Calculated properties

According to B3LYP-D4/C-PCM, the second intermediate in the aqueous cleavage of the Zr-N bond of ZrF3-NH2 (a cluster model of the oxidised surface of a nitride of Zr) by H2O2 (keeping its O-O bond) (3 further explicit waters, etchant at 1 mol/L, a path on which the metal first binds the new group; at this point: with the bond whole and a new group other than water on the metal) has a Zr–N distance to the leaving group of 2.383 angstrom.

At the B3LYP-D4/C-PCM level, the transition state in the aqueous cleavage of the Zr-N bond of Zr(OH)3-NHZr(OH)3 (a cluster model of the oxidised surface of a nitride of Zr) by acid hydrolysis with H3O⁺ (3 further explicit waters, etchant at 1 mol/L, hydrolysis; at this point: Zr-N breaks) shows a Zr–N distance to the leaving group of 3.515 angstrom and an imag. freq. (abs. value) of 83 1/cm.

According to B3LYP-D4/C-PCM, the fourth transition state in the aqueous cleavage of the Zr-N bond of Zr(OH)3-NHZr(OH)3 (a cluster model of the oxidised surface of a nitride of Zr) by H2O2 (keeping its O-O bond) (3 further explicit waters, etchant at 1 mol/L, a path on which the metal first binds the new group; at this point: Zr-N breaks and H transfer) has a Zr–N distance to the leaving group of 3.423 angstrom and an imag. freq. (abs. value) of 51 1/cm.